Calculated properties

HfCr5Ga2 (P-4m2, #115) by vdW-DF-cx (remark: doubtful: it includes the strain energy of another functional's geometry) -> E_f 0.02 eV atom⁻¹
Ag7Si (Fm-3m, #225) by r2SCAN -> E_f 0.11 eV atom⁻¹
Nb3S5Se (P3m1, #156) by PBEsol (remark: doubtful: it includes the strain energy of another functional's geometry) -> E_f -1.14 eV atom⁻¹
LiCu2AsS4 (I-42m) by HSE06 -> E_f -0.52 eV atom⁻¹
Cd2As2O7 (C2/c, #15) by r2SCAN -> E_f -1.42 eV atom⁻¹
RbLi2Sb (R-3m, #166) by r2SCAN+D3(BJ) (remark: doubtful: it includes the strain energy of another functional's geometry) -> E_f -0.70 eV atom⁻¹
Cu5Ge (Cmmm, #65) by HSE06 -> E_f -0.01 eV atom⁻¹
TaAu (P4/mmm, #123) by RPA@r2SCAN -> E_f -0.01 eV atom⁻¹